Calculated properties

formula  system  theory  remark  result
bare Si(111), with adatoms and rest atoms (2×2)  S atom (bonded to H and C, and to Si of the surface) of intact adsorbed EtSH, coverage 0.65 per nm²  r²SCAN ΔSCF on r²SCAN+rVV10 geometries  not checked against measurements; the real surface's full reconstruction is left out; at best metastable, as a reacted form is lower; less sure, as electrons probably drifted into a level that the hole pulls down  S 2p3/2 XPS chemical shift with respect to gaseous ethanethiol (S bonded to H and C) 0.28 eV; final-state (screening) part of the S 2p3/2 shift (relative to S bonded to H and C in gaseous EtSH) -2.54 eV
α-quartz SiO2(0001) with 9.7 geminal silanols per nm²  S atom (bonded to O of the surface; accepting an H bond from O) of adsorbed atomic S, coverage 0.70 per nm²  PBEsol ΔSCF on r²SCAN+rVV10 geometries  not checked against measurements; at best metastable, as a reacted form is lower  XPS chemical shift of S 2p3/2 vs. S bonded to 2 H in H₂S(g) -2.12 eV